- CoLiRb2Cl6 (P-3m1, trigonal), (11-20) surface, 13.7 Å film: PBEsol ionization energy 5.7 eV
- MnFeAl (P4/nmm), (100) surface, 4.2 Å film: PBEsol density of states within about 0.2 eV of the Fermi level 0.939 states/eV per atom, spin polarisation near the Fermi level -1.88 %, largest spin moment on one atom 3.223 μB
- Sn2ZrSSe5 (Cm, monoclinic), neutral S-on-Sn antisite (S_Sn) (next to 2 S and 4 Se), 27-atom cell, from the pure elements: HSE06+D3(BJ) (remark: doubtful: it includes the strain energy of another functional's geometry) defect formation energy 2.7 eV
- Sn4Pd2Ir, (10-11) film, about 11 Å thick (on the ordered crystal's own axes), with Ge for the outermost Sn: r2SCAN calculated band gap 0.0 eV
- RuLi2Na2O4 (C2/m, monoclinic): LDA (remark: not the ground state) largest spin moment on one atom 1.366 μB
- Al6CuTa (P4/mmm, tetragonal), neutral vacancy on the Al sublattice (V_Al) (next to 8 Al and 4 Ta), 32-atom cell, from the pure elements: MACE-MPA-0 (machine-learned potential) defect formation energy 1.1 eV
- Mn2Co4Ga2C (I4/mmm), (101) surface, 16.8 Å film: HSE06 calculated band gap 0.0 eV
- V4TiTa3Si4 (I4mm, tetragonal): r2SCAN density 8.661 g/cm³, mean distance to the nearest neighbour 2.541 Å, lattice constant a 4.996 Å, lattice constant c 13.93 Å, mean distance from Ta to its 5 nearest neighbours 2.609 Å, mean distance from Ti to its 5 nearest neighbours 2.606 Å
- AlIn5Sb6 (P-4m2, tetragonal), Bi incorporated on the Sb sublattice (Bi_Sb) (site 2 of 3), 1 in 24: PBEsol+D3(BJ) (remark: doubtful: it includes the strain energy of another functional's geometry) substitution energy 0.4 eV
- CuAuBa2As2 (P-6m2, hexagonal), (11-20) surface, 4.4 Å film: SG4 (remark: doubtful: it includes the strain energy of another functional's geometry) surface energy 0.7 J/m2
- Al3AuY3Ge2 (P31m, trigonal), Lu incorporated on the Y sublattice (Lu_Y), 1 in 9: r2SCAN lattice constant a 7.033 Å, lattice constant c 4.241 Å, mean distance from the doped site to its 15 nearest neighbours 3.270 Å, change in volume per atom -0.593 %
- perovskite TiYO3 (Pnma, orthorhombic), Pt incorporated on the Ti sublattice (Pt_Ti), 1 in 8: r2SCAN lattice constant a 5.622 Å, lattice constant b 7.876 Å, lattice constant c 5.314 Å, mean distance from the doped site to its 6 nearest neighbours 2.316 Å, change in volume per atom 2.230 %
- AlSe (R-3m, rhombohedral): LDA volume 24 Å³/atom
- InTeI (C2/m, monoclinic): r²SCANh calculated widest gap near the Fermi level 1.942 eV, calculated gap between filled and empty levels 1.942 eV
- Sn2CdI6 (C2/m, monoclinic), sheet, 1 layer: HSE12s calculated smallest direct gap 2.874 eV
- ordered WS1.5Se0.5 (P1, triclinic), Te incorporated on the S sublattice (Te_S) (site 2 of 3), 1 in 18: r²SCAN+D3(BJ) lattice constant a 5.565 Å, lattice constant b 6.422 Å, lattice constant c 6.655 Å, mean distance from the doped site to its 3 nearest neighbours 2.701 Å, change in volume per atom 2.378 %
- CuCaP2, (100) film, about 10 Å thick (on the ordered crystal's own axes): HSEsol (remark: doubtful) density of states within about 0.2 eV of the Fermi level 0.235 states/eV per atom
- M'-type TaYO4, Cu incorporated on the Ta sublattice (Cu_Ta), 1 in 4: PBEsol substitution energy 12.1 eV
- Ga2Au2ScY (P-3m1, trigonal), (11-20) surface, 8.8 Å film: LDA (remark: doubtful: it includes the strain energy of another functional's geometry) surface energy 1.7 J/m2
- YCu4Al2 (I4/mmm), Au substituting for Cu, 1 in 16: vdW-DF-C09 (remark: doubtful: it includes the strain energy of another functional's geometry) substitution energy -0.5 eV
- Ga4Zn3ScLa2 (C222, orthorhombic), Sn incorporated on the Zn sublattice (Sn_Zn) (4-fold site), 1 in 9: r2SCAN substitution energy -0.5 eV
- SnAuU (P63/mmc, hexagonal), (11-20) surface, 5.0 Å film: r2SCAN density of states within about 0.2 eV of the Fermi level 0.819 states/eV per atom, spin polarisation near the Fermi level 37.72 %, largest spin moment on one atom 2.689 μB
- Au2SrSiSe4 (I222, orthorhombic), (100) surface, 13.1 Å film: r2SCAN ionization energy 5.7 eV
- MnCu2SiS4 (I-42m, tetragonal), (100) surface, 5.3 Å film: WC net moment 0.6 μB/atom